compound, symmetry, system, method, remark, result
Sr2TaNbO6, "P4/mmm, tetragonal", "Vac_O× (next to 1 Nb and 1 Ta), 30 atoms/cell", DFT (PBEsol), -, density of states within about 0.4 eV of the Fermi level 0.244 states/eV per atom
T′-La2CuO4, -, "B substituting for Cu, 1 in 5", r2SCAN meta-GGA, -, density of states within about 0.4 eV of the Fermi level 0.090 states/eV per atom
Rb2WClBr5, "I4mm, tetragonal", "I_Br (site 1 of 2), 1/20 substitution", r2SCAN meta-GGA, -, density of states within about 0.4 eV of the Fermi level 0.823 states/eV per atom
GaAlNP, "P-4m2, tetragonal", "C_N, 1/8 substitution", HSE06 hybrid DFT, -, density of states within about 0.4 eV of the Fermi level 0.136 states/eV per atom
Sc2Cu2Zn3, "C2/m, monoclinic", "Cd_Zn (12-fold site), 1/12 substitution", DFT (PBEsol), -, density of states within about 0.4 eV of the Fermi level 0.601 states/eV per atom
Ti3AgAl4, P2/m, "neutral Al vacancy (next to 2 Ag, 4 Al and 6 Ti), 32-atom cell", BEEF-vdW, -, density of states within about 0.4 eV of the Fermi level 0.795 states/eV per atom
WAs2, "C2/m, monoclinic", "Ta_W, 25% Ta-doped", HSE06 hybrid DFT, -, density of states within about 0.4 eV of the Fermi level 0.359 states/eV per atom
Sr2Au3Ga, "Pmm2, orthorhombic", "Si_Ga, 1/4 substitution", DFT (PBEsol), -, density of states within about 0.4 eV of the Fermi level 0.496 states/eV per atom
Sc6Pd5In, C2/m, "neutral Pd vacancy (site 1 of 3), 24-atom cell", r2SCAN meta-GGA, -, density of states within about 0.4 eV of the Fermi level 0.670 states/eV per atom
WSnS2Se2, "P-6m2, hexagonal", -, HISS, -, density of states within about 0.4 eV of the Fermi level 0.182 states/eV per atom
Sr2CuZn7, C222, -, BEEF-vdW, -, density of states within about 0.4 eV of the Fermi level 0.514 states/eV per atom
FeCo3Ga2, "P-3m1, trigonal", -, r2SCAN meta-GGA, -, density of states within about 0.4 eV of the Fermi level 0.437 states/eV per atom; spin polarisation near the Fermi level -2.63 %; largest spin moment on one atom 2.918 μB
Ti4MnAu3, "P4/mmm, tetragonal", "Zr_Ti (13-fold site), 12.5% Zr-doped", r2SCAN meta-GGA, -, density of states within about 0.4 eV of the Fermi level 0.730 states/eV per atom; spin polarisation near the Fermi level 9.14 %; largest spin moment on one atom 0.826 μB
Zr2MnZn, P4/mmm, -, r2SCAN+SOC, -, density of states within about 0.4 eV of the Fermi level 0.817 states/eV per atom
Ba2AlTe4, "P2_1/m, monoclinic", "Vac_Ba× (8-fold site), 28 atoms/cell", MS2, "doubtful: the cells may differ in a second way, such as a distortion that only some of them made, so their differences needn't come from the stated change", density of states within about 0.4 eV of the Fermi level 0.474 states/eV per atom
Ti6GeSi2, "P31m, trigonal", "Vac_Ti× (4-fold site), 54 atoms/cell", HSEsol, -, density of states within about 0.4 eV of the Fermi level 0.484 states/eV per atom